HSE06@PBE gives the (010) face of orthorhombic ordered Al0.5Ga0.5P0.5As0.5 (space group #26) (film thickness 6.8 Å) an ionisation energy of 5.56 eV.

DFT (PBE) predicts that a nanosheet of ordered Mo0.75W0.25PBr (remark: doubtful) has an ionisation energy of 3.42 eV.

r2SCAN meta-GGA gives the (010) face of monoclinic O5TaV (space group #11) (film thickness 9.3 Å) an ionisation energy of 6.64 eV.

DFT (PBEsol) predicts that the (001) face of orthorhombic AlN3Sc2 (space group #71) (film thickness 13.7 Å) has an ionisation energy of 3.38 eV.

rev-vdW-DF2 predicts that a nanosheet of monoclinic S3Ti (space group #11) (2-layer-thick film) has an ionisation energy of 5.61 eV.

DFT (PBEsol) predicts that a slab model of the (100) surface of ordered Ga0.5Al0.5N (approximately 10 Å in thickness, {11-20}-oriented in the parent hexagonal frame, antimony in place of the outermost aluminum) has an ionisation energy of 5.11 eV.

DFT (PBEsol) gives the (110) face of tetragonal ordered Mg0.5Zn0.5O (space group #123) (film thickness 10.6 Å) an ionisation energy of 4.56 eV.

rSCAN gives the (11-20) surface of ScAlN2 (space group R-3m) (9.1 Å film) an ionisation energy of 3.96 eV.